Relaxed structures from a DFT study of interstitial Cu at the In core of the 30° Shockley partial in InP (F-43m)

They can include metastable forms and reference structures, such as a clean host or a free molecule. Learned potentials proposed many of the starting structures, and made any amorphous part.

The defect in the dipole's cell (CuIn288P288, charge +1), relaxed in r2SCAN:
577
Lattice="22.3452 -20.4671 0.9988 21.172 20.4671 -0.9253 0 0 16.707" pbc="T T T"
P 13.008 9.789 -0.405
In 27.546 7.228 -0.259
P 27.513 9.781 -0.256
In 15.438 10.629 -0.274
In 29.908 10.647 -0.341
P 17.895 6.388 -0.226
P 25.144 6.373 -0.191
In 20.313 7.228 -0.19
P 20.286 9.782 -0.204
In 22.699 10.63 -0.2
P 15.472 13.19 -0.248
P 22.702 13.185 -0.16
In 17.897 14.041 -0.169
In 25.107 14.037 -0.196
In 25.216 3.819 -0.133
P 17.972 16.599 -0.075
P 25.133 16.592 -0.111
In 20.395 17.47 -0.053
In 15.857 0.443 0.035
In 22.941 0.417 0.029
P 13.521 -0.479 0.14
In 27.986 -2.991 0.2
In 13.547 -3.034 0.294
P 32.974 -3.744 0.382
In 11.177 -6.566 0.485
In 32.954 -6.328 0.485
P 11.226 -4.05 0.496
P 8.737 -7.28 0.621
In 6.349 -3.004 0.74
In 35.423 -2.936 0.85
P 6.396 -0.441 0.875
In 4.063 0.47 0.997
P 42.965 -0.439 1.104
In 40.571 0.425 1.171
P 4.409 3.006 1.248
P 35.64 -0.403 1.276
In 6.86 3.834 1.307
P 6.922 6.392 1.422
In 35.938 3.89 1.514
P 9.977 -0.637 1.633
P 35.971 6.439 1.557
In 9.36 7.206 1.618
P 11.892 2.923 1.719
P 33.525 3.14 1.681
In 31.149 7.296 1.699
P 31.131 9.839 1.731
In 11.799 10.668 1.665
In 14.302 3.827 1.845
P 14.245 6.384 1.764
P 28.761 6.403 1.826
P 16.656 9.786 1.826
In 26.311 10.63 1.841
P 31.278 -0.468 1.923
In 28.819 3.852 1.869
P 21.524 6.378 1.906
In 16.669 7.228 1.853
In 23.934 7.226 1.895
P 23.904 9.78 1.885
In 19.076 10.633 1.883
P 19.095 13.19 1.922
P 26.306 13.184 1.878
In 21.51 14.045 1.938
In 26.581 0.417 2.049
P 19.181 2.976 1.955
P 26.433 2.968 1.966
In 21.591 3.825 1.97
P 21.57 16.602 2.031
In 23.981 17.47 2.003
P 24.186 -0.442 2.122
In 12.244 0.412 2.144
In 19.342 0.428 2.134
In 24.317 -2.995 2.248
P 16.944 -0.427 2.185
In 33.519 0.663 2.246
P 19.53 -17.483 2.3
In 21.938 -16.62 2.252
P 22.005 -14.062 2.336
In 24.421 -13.215 2.341
In 21.988 -6.398 2.335
P 29.239 -3.868 2.308
P 21.914 -3.841 2.259
In 17.098 -2.98 2.299
In 17.203 -13.192 2.397
P 24.442 -10.655 2.371
P 17.201 -10.638 2.426
In 19.608 -9.796 2.375
In 26.863 -9.818 2.413
P 26.852 -7.255 2.379
P 19.579 -7.24 2.357
In 14.751 -6.403 2.448
In 29.278 -6.429 2.436
P 14.706 -3.847 2.409
In 31.654 -2.962 2.411
In 9.963 -3.101 2.479
P 31.728 -10.682 2.561
In 12.376 -9.816 2.566
P 12.356 -7.267 2.61
P 34.171 -7.222 2.598
In 7.533 -6.433 2.718
In 36.608 -6.404 2.828
P 7.561 -3.883 2.778
In 7.827 0.431 2.805
P 36.669 -3.843 2.917
In 39.117 -3.009 3.019
P 2.978 -0.438 3.104
P 39.37 -0.46 3.242
In 0.59 0.437 3.164
In 36.983 0.374 3.358
P 8.136 2.932 3.379
P 37.097 2.957 3.572
In 10.593 3.726 3.747
P 10.585 6.312 3.728
In 34.781 7.276 3.664
In 32.407 4.008 3.805
P 32.349 6.529 3.794
In 13.002 7.212 3.835
P 13.009 9.786 3.773
In 29.925 10.661 3.832
In 27.553 7.243 3.92
P 27.524 9.796 3.92
In 15.435 10.635 3.904
P 15.46 13.199 3.931
In 30.152 0.511 3.964
P 15.525 2.971 3.97
P 30.034 3.039 3.968
In 17.95 3.818 4.028
In 25.209 3.829 4.04
P 17.888 6.375 3.953
P 25.15 6.381 3.98
In 20.306 7.224 3.989
P 20.288 9.781 3.972
In 22.701 10.634 3.977
P 22.717 13.193 4.015
In 17.887 14.041 4.013
In 25.126 14.053 3.98
P 22.812 2.972 4.066
P 17.95 16.598 4.115
P 25.193 16.615 4.062
In 20.371 17.465 4.128
P 27.758 -0.478 4.232
P 20.579 -0.438 4.208
In 15.658 0.426 4.237
In 22.967 0.423 4.193
P 23.133 -17.473 4.338
In 25.553 -16.611 4.343
In 27.887 -3.1 4.297
In 20.713 -2.989 4.347
In 18.319 -16.629 4.398
P 25.63 -14.053 4.435
In 20.795 -13.213 4.43
P 23.193 -7.254 4.434
In 18.376 -6.395 4.449
P 25.495 -3.875 4.378
P 18.315 -3.841 4.381
P 13.22 -0.435 4.37
P 18.387 -14.067 4.474
In 28.054 -13.208 4.501
P 20.807 -10.654 4.463
P 28.092 -10.642 4.516
In 16.003 -9.797 4.527
In 23.221 -9.812 4.456
P 15.974 -7.246 4.519
In 25.611 -6.436 4.456
P 33.01 -3.735 4.546
In 13.474 -2.986 4.476
P 13.603 -10.65 4.622
In 30.52 -9.797 4.63
P 30.54 -7.213 4.554
In 11.114 -6.358 4.672
In 32.969 -6.324 4.658
P 11.057 -3.767 4.69
P 8.732 -7.254 4.798
In 6.436 -2.997 4.908
In 35.485 -2.971 5.018
P 6.742 -0.437 4.999
In 33.584 0.661 5.039
In 4.297 0.429 5.138
P 42.885 -0.443 5.293
In 40.498 0.43 5.374
P 4.447 2.984 5.413
P 35.815 -0.468 5.485
In 6.885 3.819 5.463
P 6.934 6.383 5.584
Cu 29.47 -1.443 5.687
In 35.948 3.888 5.678
P 35.973 6.437 5.74
In 9.365 7.207 5.786
In 11.8 10.67 5.84
P 11.84 2.887 5.926
P 33.555 3.084 5.863
P 14.231 6.36 5.946
In 31.141 7.302 5.903
P 31.127 9.843 5.913
In 14.272 3.795 6.034
P 28.755 6.398 6.004
In 16.658 7.216 6.028
P 16.651 9.777 5.999
In 26.309 10.624 6.018
P 19.188 2.975 6.128
P 26.409 2.974 6.135
In 21.597 3.824 6.147
In 28.797 3.845 6.056
P 21.526 6.377 6.081
In 23.936 7.223 6.069
P 23.903 9.777 6.061
In 19.073 10.626 6.058
P 19.098 13.185 6.094
P 26.299 13.177 6.06
In 21.512 14.045 6.109
P 31.459 -0.408 6.228
P 21.578 16.603 6.195
In 23.987 17.479 6.159
P 16.966 -0.437 6.282
P 24.136 -0.447 6.307
In 19.358 0.426 6.27
In 26.514 0.427 6.29
In 21.925 -16.614 6.431
P 19.515 -17.479 6.476
P 22.003 -14.055 6.514
In 24.417 -13.197 6.52
P 24.45 -10.636 6.548
P 19.577 -7.24 6.543
In 21.987 -6.4 6.523
P 14.707 -3.857 6.535
P 21.916 -3.843 6.451
P 29.283 -3.739 6.524
In 17.098 -2.989 6.455
In 24.319 -2.991 6.475
In 17.205 -13.193 6.575
P 17.2 -10.639 6.612
In 19.608 -9.796 6.558
In 26.873 -9.793 6.597
P 26.868 -7.221 6.56
In 14.757 -6.412 6.606
In 29.292 -6.37 6.609
In 31.804 -2.962 6.638
In 12.101 0.402 6.565
P 31.731 -10.681 6.734
In 12.375 -9.823 6.703
P 12.359 -7.275 6.699
P 34.168 -7.22 6.779
In 7.527 -6.449 6.907
In 9.926 -3.102 6.918
In 36.605 -6.404 7.02
P 7.528 -3.902 7
P 36.656 -3.845 7.131
In 39.097 -2.992 7.209
P 3.009 -0.426 7.19
In 7.682 0.45 7.232
In 0.613 0.437 7.279
P 39.306 -0.44 7.459
In 36.916 0.458 7.601
P 8.091 2.969 7.58
P 9.931 -0.628 7.744
P 37.099 3.01 7.761
In 34.764 7.282 7.841
In 10.561 3.746 7.942
P 10.576 6.326 7.906
P 13.009 9.789 7.949
In 32.368 3.906 7.957
P 32.354 6.457 7.96
In 12.998 7.216 8.011
In 29.908 10.645 8.014
P 15.555 2.975 8.143
P 29.997 3.01 8.139
P 17.895 6.388 8.127
In 27.546 7.226 8.103
P 20.286 9.783 8.149
P 27.513 9.779 8.099
In 15.438 10.629 8.08
P 15.472 13.191 8.107
P 22.806 2.969 8.248
In 17.966 3.837 8.199
In 25.208 3.824 8.228
P 25.141 6.376 8.16
In 20.313 7.228 8.164
In 22.698 10.63 8.153
P 22.701 13.185 8.193
In 17.897 14.042 8.184
In 25.106 14.038 8.157
P 25.132 16.593 8.241
In 30.166 0.474 8.267
P 17.971 16.6 8.28
In 20.394 17.471 8.3
P 20.529 -0.434 8.395
P 27.773 -0.433 8.356
In 15.857 0.442 8.388
In 22.929 0.418 8.386
P 23.14 -17.473 8.502
In 25.562 -16.613 8.5
In 20.693 -2.986 8.527
P 13.521 -0.479 8.493
In 18.332 -16.617 8.582
P 25.633 -14.055 8.6
In 20.8 -13.206 8.61
P 20.818 -10.647 8.64
In 23.231 -9.801 8.637
P 23.214 -7.242 8.612
In 18.359 -6.392 8.629
In 25.628 -6.398 8.643
P 18.289 -3.835 8.56
P 25.573 -3.84 8.558
In 13.546 -3.035 8.648
In 27.986 -2.981 8.614
P 18.393 -14.058 8.654
In 28.061 -13.221 8.667
P 28.092 -10.652 8.69
In 15.984 -9.795 8.705
P 15.953 -7.239 8.701
P 30.525 -7.207 8.731
P 13.574 -10.629 8.8
In 30.514 -9.793 8.797
In 11.177 -6.568 8.839
In 32.961 -6.347 8.849
P 11.226 -4.052 8.849
P 33.015 -3.765 8.788
P 8.737 -7.282 8.975
In 6.347 -3.003 9.094
In 35.457 -2.923 9.219
P 6.396 -0.44 9.228
In 4.062 0.471 9.349
P 42.963 -0.438 9.454
In 40.569 0.425 9.52
P 35.628 -0.392 9.636
P 4.409 3.006 9.601
In 6.86 3.835 9.659
P 6.922 6.393 9.774
In 35.93 3.889 9.873
P 35.97 6.439 9.912
P 9.977 -0.637 9.987
P 33.524 3.126 10.043
In 9.359 7.209 9.967
In 11.799 10.664 10.021
P 11.893 2.923 10.071
P 14.245 6.384 10.117
In 31.147 7.289 10.057
P 31.131 9.833 10.084
In 14.303 3.827 10.198
P 28.762 6.392 10.183
In 16.67 7.228 10.206
In 23.934 7.226 10.25
P 16.656 9.786 10.179
P 23.904 9.781 10.239
In 19.076 10.633 10.236
In 26.31 10.63 10.194
P 26.306 13.185 10.231
P 31.275 -0.459 10.349
P 19.181 2.976 10.309
P 26.424 2.975 10.317
In 21.591 3.825 10.327
In 28.82 3.836 10.254
P 21.524 6.378 10.26
P 19.095 13.19 10.276
In 21.51 14.045 10.291
In 26.56 0.425 10.444
P 21.57 16.603 10.385
In 23.98 17.47 10.356
P 16.943 -0.428 10.539
P 24.167 -0.442 10.469
In 12.245 0.412 10.496
In 19.341 0.427 10.49
In 21.938 -16.619 10.604
P 21.924 -3.839 10.616
In 24.333 -2.992 10.63
P 19.53 -17.482 10.651
P 22.006 -14.061 10.689
In 24.421 -13.212 10.695
P 24.444 -10.652 10.726
In 19.609 -9.795 10.73
P 19.582 -7.239 10.711
P 26.855 -7.25 10.738
In 21.991 -6.394 10.694
P 29.235 -3.842 10.716
In 17.097 -2.981 10.653
In 33.521 0.662 10.689
In 17.202 -13.192 10.752
P 17.201 -10.638 10.78
In 26.864 -9.811 10.771
In 14.75 -6.404 10.802
In 29.275 -6.401 10.813
P 14.705 -3.848 10.762
In 9.962 -3.103 10.832
In 31.652 -2.955 10.778
P 31.726 -10.679 10.907
In 12.375 -9.818 10.921
P 12.356 -7.269 10.964
P 34.172 -7.228 10.964
In 7.533 -6.434 11.071
P 7.56 -3.883 11.131
In 36.607 -6.404 11.185
In 7.827 0.431 11.158
P 36.676 -3.845 11.287
In 39.121 -3.008 11.378
P 2.977 -0.437 11.456
In 0.588 0.436 11.516
P 39.377 -0.459 11.593
In 36.99 0.377 11.705
P 8.136 2.931 11.731
P 37.101 2.96 11.924
In 34.776 7.271 12.018
In 10.592 3.727 12.098
P 10.585 6.311 12.077
P 32.346 6.517 12.148
P 13.009 9.784 12.129
In 32.383 3.99 12.158
In 13.002 7.211 12.188
In 29.925 10.661 12.184
P 15.526 2.971 12.324
P 30.037 2.97 12.32
P 17.888 6.374 12.307
P 25.151 6.383 12.335
In 20.307 7.223 12.343
In 27.554 7.244 12.272
P 20.288 9.78 12.326
P 27.524 9.797 12.273
In 15.435 10.634 12.258
In 22.701 10.634 12.331
P 15.461 13.197 12.286
In 25.125 14.054 12.333
P 22.812 2.972 12.421
In 17.952 3.818 12.383
In 25.211 3.829 12.397
P 22.717 13.193 12.369
In 17.887 14.04 12.367
P 25.193 16.615 12.416
In 22.966 0.422 12.548
In 30.122 0.394 12.464
P 17.952 16.597 12.473
In 20.372 17.464 12.484
P 27.733 -0.451 12.557
P 20.577 -0.438 12.563
In 15.659 0.426 12.591
P 23.132 -17.473 12.691
In 18.321 -16.627 12.75
In 25.552 -16.612 12.696
P 18.314 -3.841 12.733
P 25.56 -3.849 12.732
In 20.714 -2.99 12.699
P 13.22 -0.434 12.723
P 18.39 -14.065 12.827
P 25.629 -14.055 12.788
In 20.797 -13.21 12.783
P 20.812 -10.65 12.816
In 23.225 -9.803 12.81
P 23.205 -7.245 12.788
In 18.375 -6.395 12.802
In 25.623 -6.406 12.815
In 13.473 -2.985 12.829
In 27.976 -2.994 12.771
In 28.053 -13.211 12.854
P 28.092 -10.648 12.869
In 16.002 -9.799 12.88
P 15.974 -7.247 12.873
P 30.536 -7.227 12.914
P 32.997 -3.734 12.912
P 13.602 -10.654 12.976
In 30.52 -9.802 12.98
In 11.114 -6.358 13.025
In 32.957 -6.319 13.017
P 11.057 -3.767 13.043
P 8.732 -7.254 13.15
In 6.436 -2.998 13.261
In 35.467 -2.969 13.379
P 6.74 -0.438 13.351
In 4.295 0.428 13.491
In 33.605 0.657 13.485
P 42.888 -0.443 13.647
In 40.501 0.429 13.726
P 35.846 -0.47 13.836
P 4.446 2.983 13.766
In 6.884 3.816 13.817
P 6.934 6.379 13.937
In 35.958 3.899 14.029
P 35.979 6.446 14.093
In 9.366 7.202 14.137
P 33.569 3.106 14.214
In 11.797 10.671 14.194
P 11.84 2.889 14.279
P 14.23 6.359 14.3
In 31.139 7.304 14.251
P 31.128 9.845 14.266
In 14.272 3.795 14.387
In 28.811 3.841 14.38
P 21.527 6.376 14.435
P 28.756 6.397 14.353
In 16.658 7.216 14.381
In 23.937 7.222 14.424
P 16.651 9.776 14.352
P 23.903 9.777 14.416
In 19.073 10.626 14.411
In 26.309 10.625 14.37
P 19.099 13.184 14.448
P 26.299 13.178 14.413
P 31.479 -0.387 14.525
P 19.19 2.975 14.483
P 26.418 2.973 14.488
In 21.599 3.823 14.501
In 21.513 14.044 14.462
In 23.988 17.479 14.514
P 16.968 -0.436 14.637
In 19.361 0.426 14.626
In 26.528 0.422 14.623
P 21.579 16.602 14.55
P 24.144 -0.446 14.659
P 19.515 -17.48 14.829
In 21.925 -16.616 14.784
P 21.919 -3.841 14.801
In 17.097 -2.988 14.807
In 24.327 -2.996 14.801
P 22.001 -14.058 14.867
In 17.21 -13.188 14.928
In 24.414 -13.202 14.873
P 24.445 -10.643 14.901
In 19.61 -9.794 14.91
In 26.867 -9.803 14.948
P 19.579 -7.238 14.896
P 26.865 -7.24 14.912
In 21.988 -6.397 14.872
P 14.707 -3.856 14.888
P 29.264 -3.823 14.868
In 31.684 -2.911 14.932
In 12.102 0.404 14.918
P 17.203 -10.635 14.965
In 14.756 -6.411 14.959
In 29.289 -6.388 14.98
P 31.732 -10.69 15.083
In 12.376 -9.822 15.056
P 12.359 -7.274 15.052
P 34.165 -7.22 15.132
In 7.527 -6.449 15.26
In 9.927 -3.1 15.272
In 36.601 -6.406 15.372
P 7.529 -3.902 15.353
P 36.652 -3.848 15.484
P 3.009 -0.426 15.545
In 39.093 -2.994 15.564
In 0.613 0.436 15.634
In 7.682 0.448 15.585
P 39.319 -0.443 15.816
P 8.091 2.968 15.934
In 36.933 0.456 15.951
P 9.932 -0.627 16.097
P 37.104 3.009 16.112
In 34.765 7.286 16.192
In 10.561 3.746 16.296
In 32.368 3.917 16.297
P 10.575 6.325 16.261
P 32.354 6.466 16.312
In 12.997 7.216 16.365
In 30.172 0.467 16.524
P 15.554 2.976 16.497
P 30.001 3.01 16.478
P 22.812 2.968 16.603
In 17.966 3.837 16.553
P 27.791 -0.442 16.689
P 20.538 -0.432 16.752
P 23.139 -17.475 16.857
In 18.336 -16.617 16.936
In 25.562 -16.616 16.854
P 18.288 -3.833 16.912
P 25.57 -3.844 16.9
In 20.691 -2.985 16.872
P 18.394 -14.058 17.007
P 25.632 -14.058 16.953
In 20.801 -13.206 16.964
In 28.06 -13.226 17.02
P 28.092 -10.66 17.042
P 20.817 -10.648 16.993
In 23.23 -9.802 16.988
P 23.212 -7.244 16.963
In 18.36 -6.39 16.981
In 25.627 -6.403 16.984
In 15.985 -9.793 17.058
P 15.953 -7.237 17.054
P 30.536 -7.241 17.082
P 13.575 -10.626 17.153
In 30.52 -9.815 17.152
